Crystal & Space group & System & Theory & Atomic volume [Å3/atom] \\
\hline
SnGe5N8 & R-3m & at 8 GPa & LDA & 10.0 \\
PtZrS$_2$Se$_2$ & P3m1 & - & PBE+D3(BJ) & 21.9 \\
Fe$_5$CdO$_8$ (iron cadmium oxide) & F$\bar{4}$3m & - & PET-OMat-S (machine-learned potential) & 11.9 \\
Ni$_2$InGaO$_5$ (nickel indium gallium oxide) & P6$_3$/mmc & - & PBE+U & 11.9 \\
L12 InMg$_3$ & Pm$\bar{3}$m & - & GGA-PBE & 22.7 \\
Ga$_4$P$_3$As & Amm2 & - & GFN1-xTB (tight binding) & 22.8 \\
InGaS$_2$ (indium gallium sulfide) & R3m & - & LDA & 22.7 \\
ZrNb$_5$N$_6$ (zirconium niobium nitride) & Cmmm & at p = 6 GPa & GGA-PBE & 10.8 \\